Calculated properties

| Formula | Theory | Remark | 0 K thermochemical threshold energy [eV] |
|---|---|---|---|
| dissociative electron attachment to gas-phase ZrHF3 yielding F⁻ and ZrHF2 | CCSD(T)//ωB97X-D3(BJ) | not checked against measurements | 3.53 |